First-principles data

Calculations on Li2GdAu4 [I4/mmm, tetragonal] with r2SCAN meta-GGA yield a volumetric mass density of 12.33 g/cc, an energy above the convex hull of competing phases of -13 meV per atom, a cohesive energy (E_coh) of 3.66 eV atom⁻¹ and a N(EF) of 0.39 per eV per atom. Calculations on cubic double perovskite Sr2CrOsO6 with DFT (PBE) yield a volumetric mass density of 7.07 g/cc, an energy above the convex hull of competing phases of 86 meV per atom and a cohesive energy (E_coh) of 5.56 eV atom⁻¹. Calculations on Ba2NI [R-3m, rhombohedral] with DFT (PBE) yield a volumetric mass density of 5.35 g/cc, an energy above the convex hull of competing phases of -73 meV per atom and a cohesive energy (E_coh) of 3.63 eV atom⁻¹. Calculations on Rh4Sn [I4/m] with DFT (PBE) yield a volumetric mass density of 11.60 g/cc, an energy above the convex hull of competing phases of 12 meV per atom, a cohesive energy (E_coh) of 5.41 eV atom⁻¹ and a N(EF) of 0.94 per eV per atom. Calculations on Sc(SO4)Br [Pnma] with r2SCAN+rVV10 yield a volumetric mass density of 3.18 g/cc, an energy above the convex hull of competing phases of 13 meV per atom and a cohesive energy (E_coh) of 5.09 eV atom⁻¹. With r2SCAN+rVV10, we obtain for Hf3As2Te2 [R-3m] a volumetric mass density of 9.03 g/cc, an energy above the convex hull of competing phases of 30 meV per atom, a cohesive energy (E_coh) of 5.52 eV atom⁻¹ and a N(EF) of 0.30 per eV per atom. With DFT (PBE), we obtain for Hf3InH [Pm-3m] a volumetric mass density of 12.29 g/cc, an energy above the convex hull of competing phases of 15 meV per atom, a cohesive energy (E_coh) of 5.00 eV atom⁻¹ and a N(EF) of 0.66 per eV per atom. With r2SCAN meta-GGA, we obtain for ScFe6Ga6 [Immm] a volumetric mass density of 7.29 g/cc, a cohesive energy (E_coh) of 3.97 eV atom⁻¹ and a N(EF) of 0.376 per eV per atom.